delta-Pd₂Al₃; DFT-r2SCAN; cell length a: 4.211 Å; cell parameter along the c axis: 5.176 Å [experimental value: a = 4.219, c = 5.161 Å (D5_13)]
BZO (I4/mcm), Cr at the Zr position, site fraction 1/8; DFT-PBEsol; net spin magnetic moment per cell: 2 Bohr magnetons; largest single-site spin moment (m_max): 1.696 Bohr magnetons
Al1 As1 In1 P1(010) surface (Cm), 8.2 Å thick; DFT-HSE06; computed lowest direct bandgap: 2.282 eV
Al4 Co1 Ni2 (C2/m); MACE-MPA-0 (machine-learned potential); atomic volume: 12.3 Å^3/atom
pyrite-type SnO2 (Pa-3), Mo substituting for Sn, 25% Mo; r²SCAN+D3(BJ) (remark: doubtful: the run may have ended in a false, metastable or unconverged electronic or spin state); computed energy gap between occupied and unoccupied states: 0.000 eV
Cu2ZnSnS4 (I-42m), Pt substituting for Zn, 1 in 4; DFT-r2SCAN; substitutional energy: 2.43 eV
Ag1 In2 Sr1 (Cmcm), neutral Ag vacancy, supercell size: 32 atoms, reference: pure elements; DFT-r2SCAN; defect formation enthalpy ΔH_f: 0.94 eV
zinc selenite (Pnma), Ga at the Zn position, site fraction 1/8; DFT-r2SCAN; cell length a: 5.948 Å; length of lattice vector b: 7.690 Å; cell parameter along the c axis: 5.066 Å; volume change per atom: 1.129 %
Au3 Cu1 (Pm3̄m), Ga at the Cu position, dopant: Ga, 25%; rVV10; D(E) averaged from about 0.4 eV below to about 0.4 eV above E_F: 0.321 states/eV per atom
Al1 Si1 Sr1 Zn2(100) surface (I4mm), 4.2 Å thick; DFT-r2SCAN; mean nearest-neighbor separation: 2.635 Å; z_max − z_min of the slab's atomic positions: 2.371 Å; minimum interatomic distance: 2.452 Å
iridium diphosphide (P2₁/c); DFT-PBEsol; atomic volume: 15.0 Å^3/atom
alpha-CuI₂O₆; DFT-PBEsol; largest single-site spin moment (m_max): 0.605 Bohr magnetons
GaAl4P4As (Cm), (010) surface, 3.9 Å film; DFT-HSE06; surface formation energy: 0.72 J/m^2
B1 In1 P2(112̄0) surface (R3m), 3.6 Å thick; HISS; computed bandgap energy: 1.81 eV
Ag1 B1 Ge1 O4 (I4̄), Si at the B position, site fraction 1/4; DFT-r2SCAN; cell length a: 4.956 Å; cell parameter along the c axis: 7.161 Å; mean dopant–neighbour distance over the 4 closest atoms: 1.631 Å; volume change per atom: 4.967 %
Au2 Pd1 Sn2 (C2/c), neutral Au vacancy, supercell size: 30 atoms; DFT-r2SCAN; D(E) averaged from about 0.4 eV below to about 0.4 eV above E_F: 0.357 states/eV per atom